Simulation summary

We ran r2SCAN+rVV10 on cation-codoped polar orthorhombic HfO₂ containing Mg (6.25% of cation sites) and Ta (12.5% of cation sites) (zero stress, single Hf₂₆Ta₄Mg₂O₆₄ SQS, single domain, axis 1 ∥ long axis, axis 3 ∥ P (fluorite reference)) (remark: not checked against measurements) and found that its piezoelectric constant e33 is -1.47 C/m², its piezoelectric constant e31 is -2.02 C/m², its piezoelectric constant e32 is -1.55 C/m², its piezoelectric constant e15 is -0.28 C/m² and its piezoelectric constant e24 is 0.61 C/m².
When AlN (wurtzite), Zr content 6.25% of cation sites, compensating cation vacancies 2.08% of cation sites ((0001) growth plane, -1% biaxial strain, one quasi-random Al₄₄Zr₃N₄₈ simulation cell, free of domain walls) is calculated with PBEsol (remark: not checked against measurements), the piezoelectric constant e33 is 2.12 C/m², the piezoelectric constant e31 is -0.71 C/m², the piezoelectric constant e15 is -0.38 C/m² and the piezoelectric constant e31,f of a clamped film is -1.48 C/m².
When polar orthorhombic (Pca21) HfO₂ with Sn on 18.8% of the cation sites (zero stress, single Hf₂₆Sn₆O₆₄ SQS, single domain, axis 1 ∥ long axis, axis 3 ∥ P (fluorite reference)) is calculated with r2SCAN+rVV10 (remark: not checked against measurements), the piezoelectric constant e33 is -2.41 C/m², the piezoelectric constant e31 is -3.54 C/m², the piezoelectric constant e32 is -2.01 C/m², the piezoelectric constant e15 is -0.56 C/m² and the piezoelectric constant e24 is 0.29 C/m².
When wurtzite Al₀.₇₅Sc₀.₂₅N with Ca on 4.17% of the cation sites and O on 4.17% of the anion sites (σ = 0, monodomain, single SQS configuration, Al₃₄Sc₁₂Ca₂N₄₆O₂) is calculated with PBEsol (remark: not checked against measurements), the piezoelectric constant e33 is 2.37 C/m², the piezoelectric constant e31 is -0.74 C/m², the piezoelectric constant e15 is -0.30 C/m² and the piezoelectric constant e31,f of a clamped film is -2.15 C/m².
When wz-AlN:Mg,Si with 16.7% Mg and 16.7% Si as percentages of all cation sites ((0001) growth plane, 0% biaxial strain, one quasi-random Al₃₂Mg₈Si₈N₄₈ simulation cell, free of domain walls) is calculated with LDA (remark: not checked against measurements), the piezoelectric constant e33 is 1.59 C/m², the piezoelectric constant e31 is -0.64 C/m², the piezoelectric constant e15 is -0.36 C/m² and the piezoelectric constant e31,f of a clamped film is -1.16 C/m².
We ran r2SCAN+rVV10 on Hf₀.₅Zr₀.₅O₂:(Y,F) in the polar Pca2₁ phase, 6.25% cation-site Y and 3.12% anion-site F (zero stress, single Hf₁₅Zr₁₅Y₂O₆₂F₂ SQS, single domain, axis 1 ∥ long axis, axis 3 ∥ P (fluorite reference)) (remark: not checked against measurements) and found that its piezoelectric constant e33 is -1.45 C/m², its piezoelectric constant e31 is -1.50 C/m², its piezoelectric constant e32 is -1.59 C/m², its piezoelectric constant e15 is -0.23 C/m² and its piezoelectric constant e24 is 0.66 C/m².
When wurtzite GaN with Sc on 4.17% of the cation sites (stress-free, one quasi-random Ga46Sc2N48 cell, single domain) is calculated with PBEsol (remark: not checked against measurements), the piezoelectric constant e33 is 0.83 C/m², the piezoelectric constant e31 is -0.44 C/m², the piezoelectric constant e15 is -0.29 C/m² and the piezoelectric constant e31,f of a clamped film is -0.66 C/m².
When polar orthorhombic (Pca21) HfO2 with Co on 6.25% of the cation sites and compensating vacancies on 3.12% of the O sites (stress-free, one quasi-random Hf30Co2O62 cell, single domain, axis 1 the long one and 3 along the polarization as counted from fluorite) is calculated with PBEsol (remark: not checked against measurements), the piezoelectric constant e33 is -1.17 C/m², the piezoelectric constant e31 is -1.50 C/m², the piezoelectric constant e32 is -1.46 C/m², the piezoelectric constant e15 is -0.22 C/m² and the piezoelectric constant e24 is 0.55 C/m².
When wz-AlN:Li,V with 4.17% Li and 4.17% V as percentages of all cation sites (σ = 0, monodomain, single SQS configuration, Al₄₄Li₂V₂N₄₈) is calculated with LDA (remark: not checked against measurements), the piezoelectric constant e33 is 1.79 C/m², the piezoelectric constant e31 is -0.65 C/m², the piezoelectric constant e15 is -0.31 C/m² and the piezoelectric constant e31,f of a clamped film is -1.27 C/m².
When wurtzite GaN with Y on 8.33% of the cation sites ((0001) film at -2% biaxial strain, one quasi-random Ga44Y4N48 cell, single domain) is calculated with LDA (remark: not checked against measurements), the piezoelectric constant e33 is 0.81 C/m², the piezoelectric constant e31 is -0.69 C/m², the piezoelectric constant e15 is -0.46 C/m² and the piezoelectric constant e31,f of a clamped film is -0.96 C/m².
When wz-GaN:Ca,Ti with 16.7% Ca and 16.7% Ti as percentages of all cation sites ((0001) growth plane, -2% biaxial strain, one quasi-random Ga₃₂Ca₈Ti₈N₄₈ simulation cell, free of domain walls) is calculated with PBEsol (remark: not checked against measurements), the piezoelectric constant e33 is 0.73 C/m², the piezoelectric constant e31 is -0.61 C/m², the piezoelectric constant e15 is -0.40 C/m² and the piezoelectric constant e31,f of a clamped film is -0.92 C/m².
We ran r²SCAN on wurtzite GaN with Sr on 4.17% of the cation sites and Si on 4.17% of the cation sites (stress-free, one quasi-random Ga44Sr2Si2N48 cell, single domain) (remark: not checked against measurements) and found that its piezoelectric constant e33 is 0.71 C/m², its piezoelectric constant e31 is -0.37 C/m², its piezoelectric constant e15 is -0.31 C/m² and its piezoelectric constant e31,f of a clamped film is -0.56 C/m².
When polar orthorhombic ZrO₂ whose cation sites are 6.25% Al and 3.12% Ce, with 1.56% of the O sites vacant to compensate (zero stress, single Zr₂₉Al₂CeO₆₃ SQS, single domain, axis 1 ∥ long axis, axis 3 ∥ P (fluorite reference)) is calculated with r²SCAN (remark: not checked against measurements), the piezoelectric constant e33 is -1.54 C/m², the piezoelectric constant e31 is -1.54 C/m², the piezoelectric constant e32 is -1.72 C/m², the piezoelectric constant e15 is -0.17 C/m² and the piezoelectric constant e24 is 0.86 C/m².
When wz-AlN:Mg,Ti with 8.33% Mg and 8.33% Ti as percentages of all cation sites ((0001) growth plane, -1% biaxial strain, one quasi-random Al₄₀Mg₄Ti₄N₄₈ simulation cell, free of domain walls) is calculated with r2SCAN+rVV10 (remark: not checked against measurements), the piezoelectric constant e33 is 1.60 C/m², the piezoelectric constant e31 is -0.66 C/m², the piezoelectric constant e15 is -0.34 C/m² and the piezoelectric constant e31,f of a clamped film is -1.21 C/m².
We ran r2SCAN+rVV10 on scandium-doped wurtzite GaN, 41.7% of cation sites, column-ordered along the c direction (fully relaxed Ga₂₈Sc₂₀N₄₈ supercell, single-domain) (remark: not checked against measurements) and found that its piezoelectric constant e33 is 1.97 C/m², its piezoelectric constant e31 is -0.56 C/m², its piezoelectric constant e15 is -0.25 C/m² and its piezoelectric constant e31,f of a clamped film is -1.72 C/m².
We ran LDA on wurtzite-type GaN with scandium substituted on 8.33% of the cation sites ((0001) growth plane, -1% biaxial strain, one quasi-random Ga₄₄Sc₄N₄₈ simulation cell, free of domain walls) (remark: not checked against measurements) and found that its piezoelectric constant e33 is 0.85 C/m², its piezoelectric constant e31 is -0.57 C/m², its piezoelectric constant e15 is -0.37 C/m² and its piezoelectric constant e31,f of a clamped film is -0.83 C/m².
When the polar Pca2₁ phase of HfO₂ with 3.12 cat.% Ni and compensating vacancies on 1.56% of O sites (zero stress, single Hf₃₁NiO₆₃ SQS, single domain, axis 1 ∥ long axis, axis 3 ∥ P (fluorite reference)) is calculated with PBEsol (remark: not checked against measurements), the piezoelectric constant e33 is -1.19 C/m², the piezoelectric constant e31 is -1.38 C/m², the piezoelectric constant e32 is -1.30 C/m², the piezoelectric constant e15 is -0.21 C/m² and the piezoelectric constant e24 is 0.64 C/m².
We ran HSE06 on wurtzite-phase Ga₀.₇₅Sc₀.₂₅N in which 4.17% vacancies on the cation sublattice are compensated by 4.17% vacancies on the nitrogen sublattice (σ = 0, monodomain, single SQS configuration, Ga₃₄Sc₁₂N₄₆) (remark: not checked against measurements) and found that its piezoelectric constant e33 is 0.79 C/m², its piezoelectric constant e31 is -0.83 C/m², its piezoelectric constant e15 is -0.46 C/m² and its piezoelectric constant e31,f of a clamped film is -1.10 C/m².
When wz-AlN:Ca,Si with 16.7% Ca and 16.7% Si as percentages of all cation sites (σ = 0, monodomain, single SQS configuration, Al₃₂Ca₈Si₈N₄₈) is calculated with r²SCAN (remark: not checked against measurements; functionals disagree widely), the piezoelectric constant e33 is 0.85 C/m².
We ran r2SCAN+rVV10 on wurtzite GaN with Nd on 25% of the cation sites (stress-free, one quasi-random Ga36Nd12N48 cell, single domain) (remark: not checked against measurements) and found that its piezoelectric constant e33 is 1.15 C/m², its piezoelectric constant e31 is -0.64 C/m², its piezoelectric constant e15 is -0.43 C/m² and its piezoelectric constant e31,f of a clamped film is -1.12 C/m².
When wz-AlN:Zn,Ti with 16.7% Zn and 16.7% Ti as percentages of all cation sites ((0001) growth plane, +2% biaxial strain, one quasi-random Al₃₂Zn₈Ti₈N₄₈ simulation cell, free of domain walls) is calculated with r²SCAN (remark: not checked against measurements), the piezoelectric constant e33 is 2.13 C/m², the piezoelectric constant e31 is -0.36 C/m², the piezoelectric constant e15 is -0.10 C/m² and the piezoelectric constant e31,f of a clamped film is -1.37 C/m².
We ran r²SCAN on wz-AlN:Mg,Hf with 4.17% Mg and 4.17% Hf as percentages of all cation sites (σ = 0, monodomain, single SQS configuration, Al₄₄Mg₂Hf₂N₄₈) (remark: not checked against measurements) and found that its piezoelectric constant e33 is 1.65 C/m², its piezoelectric constant e31 is -0.61 C/m², its piezoelectric constant e15 is -0.30 C/m² and its piezoelectric constant e31,f of a clamped film is -1.14 C/m².
We ran r2SCAN+rVV10 on the polar Pca2₁ phase of ZrO₂ with 3.12 cat.% Sr and compensating vacancies on 1.56% of O sites (one Zr₃₁SrO₆₃ quasi-random supercell as a single-domain (111) film, equibiaxial strain of +2%, Voigt axes set with 1 on the long axis and 3 on the polarization vector counted from the fluorite structure) (remark: not checked against measurements) and found that its piezoelectric constant e33 is -1.44 C/m², its piezoelectric constant e31 is -2.11 C/m², its piezoelectric constant e32 is -2.11 C/m², its piezoelectric constant e15 is -0.39 C/m² and its piezoelectric constant e24 is 0.67 C/m².
When wz-AlN:Mg,Hf with 16.7% Mg and 16.7% Hf as percentages of all cation sites ((0001) growth plane, +3% biaxial strain, one quasi-random Al₃₂Mg₈Hf₈N₄₈ simulation cell, free of domain walls) is calculated with PBEsol (remark: not checked against measurements), the piezoelectric constant e33 is 3.76 C/m², the piezoelectric constant e31 is -0.68 C/m², the piezoelectric constant e15 is -0.11 C/m² and the piezoelectric constant e31,f of a clamped film is -4.22 C/m².
When wz-GaN:Ca,Hf with 12.5% Ca and 12.5% Hf as percentages of all cation sites (σ = 0, monodomain, single SQS configuration, Ga₃₆Ca₆Hf₆N₄₈) is calculated with r2SCAN+rVV10 (remark: not checked against measurements), the piezoelectric constant e33 is 1.37 C/m², the piezoelectric constant e31 is -0.48 C/m², the piezoelectric constant e15 is -0.28 C/m² and the piezoelectric constant e31,f of a clamped film is -1.09 C/m².
When wurtzite-type AlN with lanthanum substituted on 25% of the cation sites (σ = 0, monodomain, single SQS configuration, Al₃₆La₁₂N₄₈) is calculated with LDA (remark: not checked against measurements), the piezoelectric constant e33 is 1.29 C/m², the piezoelectric constant e31 is -0.80 C/m², the piezoelectric constant e15 is -0.68 C/m² and the piezoelectric constant e31,f of a clamped film is -1.30 C/m².
When wurtzite Ga0.75Sc0.25N with Y on 2.08% of the cation sites (stress-free, one quasi-random Ga35Sc12YN48 cell, single domain) is calculated with PBEsol (remark: not checked against measurements), the piezoelectric constant e33 is 1.56 C/m², the piezoelectric constant e31 is -0.52 C/m², the piezoelectric constant e15 is -0.28 C/m² and the piezoelectric constant e31,f of a clamped film is -1.26 C/m².
When wurtzite Al₀.₇₅Sc₀.₂₅N with Zn on 4.17% of the cation sites and O on 4.17% of the anion sites (σ = 0, monodomain, single SQS configuration, Al₃₄Sc₁₂Zn₂N₄₆O₂) is calculated with PBEsol (remark: not checked against measurements), the piezoelectric constant e33 is 2.35 C/m², the piezoelectric constant e31 is -0.72 C/m², the piezoelectric constant e15 is -0.29 C/m² and the piezoelectric constant e31,f of a clamped film is -2.04 C/m².
We ran r2SCAN+rVV10 on the polar Pca2₁ phase of ZrO₂ with 6.25 cat.% Sc and compensating vacancies on 1.56% of O sites (one Zr₃₀Sc₂O₆₃ quasi-random supercell as a single-domain (001) film, equibiaxial strain of -2%, Voigt axes set with 1 on the long axis and 3 on the polarization vector counted from the fluorite structure) (remark: not checked against measurements; functionals disagree widely) and found that its piezoelectric constant e33 is -0.76 C/m².
When polar orthorhombic HfO₂ whose cation sites are 6.25% Al and 3.12% Ti, with 1.56% of the O sites vacant to compensate (zero stress, single Hf₂₉Al₂TiO₆₃ SQS, single domain, axis 1 ∥ long axis, axis 3 ∥ P (fluorite reference)) is calculated with PBEsol (remark: not checked against measurements), the piezoelectric constant e33 is -1.42 C/m², the piezoelectric constant e31 is -1.92 C/m², the piezoelectric constant e32 is -1.65 C/m², the piezoelectric constant e15 is -0.33 C/m² and the piezoelectric constant e24 is 0.85 C/m².
When the polar Pca2₁ phase of HfO₂ with 6.25 cat.% Ni and compensating vacancies on 3.12% of O sites (zero stress, single Hf₃₀Ni₂O₆₂ SQS, single domain, axis 1 ∥ long axis, axis 3 ∥ P (fluorite reference)) is calculated with HSE06 (remark: not checked against measurements), the piezoelectric constant e33 is -0.80 C/m², the piezoelectric constant e31 is -1.20 C/m², the piezoelectric constant e32 is -1.06 C/m², the piezoelectric constant e15 is -0.14 C/m² and the piezoelectric constant e24 is 0.53 C/m².
When wz-GaN:Sr,Hf with 4.17% Sr and 4.17% Hf as percentages of all cation sites (σ = 0, monodomain, single SQS configuration, Ga₄₄Sr₂Hf₂N₄₈) is calculated with r2SCAN+rVV10 (remark: not checked against measurements), the piezoelectric constant e33 is 0.96 C/m², the piezoelectric constant e31 is -0.44 C/m², the piezoelectric constant e15 is -0.32 C/m² and the piezoelectric constant e31,f of a clamped film is -0.74 C/m².